Simulation summary

compound, case, theory, remark, result
amorphous InGaO_x (In/Ga = 1/1), "O atom (neighbours Ga at 1.85 Å (which has 5 O), Ga at 1.90 Å (6 O), Ga at 1.95 Å (5 O); 3.39 Å from the defect) at an O vacancy holding one H (charge +1; as H on metal; the missing O was bonded to 1 In and 2 Ga; nearest metals Ga at 1.9 Å, In at 2.3 Å, Ga at 2.8 Å, In at 3.5 Å and In at 3.6 Å)", r2SCAN ΔSCF, "not checked against measurements; a learned potential made the glass; without the cell's charged background, about 0.2 eV higher per unit of positive charge", core-level O 1s binding-energy shift (relative to its element's mean in the defect-free film) -0.56 eV
amorphous InZnO_x (In/Zn = 2/1), "O atom (neighbours Zn at 1.96 Å (which has 5 O), In at 2.07 Å (5 O), In at 2.25 Å (6 O), In at 2.30 Å (6 O)), defect-free quenched configuration #5", HSE06 ΔSCF on r2SCAN geometries, not checked against measurements; a learned potential made the glass, core-level O 1s binding-energy shift (relative to its element's mean in the defect-free film) -0.09 eV
a-InGaZnO (In:Ga:Zn = 1:3:6), "O atom (of a hydroxyl; neighbours Zn at 1.96 Å (which has 4 O), Zn at 2.01 Å (4 O); H at 0.969 Å; 0.97 Å from the defect) at interstitial H (charge -1; as a hydroxyl; nearest metals Ga at 2.3 Å, Zn at 2.3 Å, Zn at 2.6 Å, Zn at 2.7 Å and Zn at 2.8 Å)", LAK ΔSCF on r2SCAN geometries, "a learned potential made the glass; metals trap two of the electrons, and in HSE06 such forms are almost never as stable as charge +1; without the cell's charged background, about 0.2 eV higher per unit of positive charge", core-level O 1s binding-energy shift (relative to its element's mean in the defect-free film) 0.26 eV
bromellite (BeO), "fluorine-vacancy pair (FO–VBe), charge -1, atom: O with 3 Be at 1.54 to 1.55 Å, 1.8 Å from the defect", r2SCAN ΔSCF, such values missed their lab check, core-level O 1s binding-energy shift (relative to the perfect crystal) -2.20 eV; initial-state part of the O 1s shift (relative to the perfect crystal) -2.29 eV; final-state (screening) part of the O 1s shift (relative to the perfect crystal) 0.09 eV
cubic O3Y2, "zirconium-vacancy pair (ZrY–VO), charge -1, on the Y site with 6 O at 2.25 to 2.33 Å, atom: O with 3 Y at 2.25 to 2.28 Å and 1 Zr at 2.39 Å, 2.4 Å from the defect", r2SCAN ΔSCF, such values missed their lab check; the ground state's spin is unsure, core-level O 1s binding-energy shift (relative to the perfect crystal) -0.37 eV; initial-state part of the O 1s shift (relative to the perfect crystal) -0.15 eV; final-state (screening) part of the O 1s shift (relative to the perfect crystal) -0.22 eV
amorphous In-Zn oxide (In:Zn = 1:5), hydroxyl's O at an O vacancy holding two H (charge +2), r2SCAN ΔSCF, "a learned potential made the glass; without the cell's charged background, about 0.2 eV higher per unit of positive charge; some sites include a lasting rearrangement of the glass", "core-level O 1s binding-energy shift (relative to its element's mean in the defect-free film, mean over 6 sites) 1.55 eV; core-level O 1s binding-energy shift (relative to its element's mean in the defect-free film, lowest of 6 sites) 0.83 eV; core-level O 1s binding-energy shift (relative to its element's mean in the defect-free film, highest of 6 sites) 2.10 eV"
monoclinic-phase (001) HfO2 on top of a-SiO2, O atom (bonded to 1 Si at 1.57 Å and 1 Hf at 2.00 Å with an angle of 152°; 3.1 Å from the defect's centre; 1.5 Å into the amorphous SiO2 from the interface) at an O vacancy with added 2 H (charge -2; 1.2 Å into the monoclinic HfO2 from the interface) in a stack, r2SCAN ΔSCF on HSE06 geometries, atoms' shifts narrowly missed their lab check; one small model of the interface, core-level O 1s binding-energy shift (relative to the same atom without the defect) -0.69 eV
adsorbate-free Pt(111), "O atom (in C6H5CoO; bonded to C) of the adsorbed product of the step CoCp(CO)2 → Co(C5H5)(CO)* + CO*, at a coverage of 0.94/nm²", r2SCAN ΔSCF on r2SCAN+rVV10 geometries, not checked against measurements; not fully relaxed in its magnetic state; the product may have lower forms, "core-level O 1s binding-energy shift (relative to O bonded to C in gaseous CoCp(CO)2, after adding the adsorbate-free surface's work function) -2.15 eV; initial-state part of the O 1s shift (relative to O bonded to C in gaseous CoCp(CO)2, after adding the adsorbate-free surface's work function) 0.56 eV; final-state (screening) part of the O 1s shift (relative to O bonded to C in gaseous CoCp(CO)2, after adding the adsorbate-free surface's work function) -2.71 eV"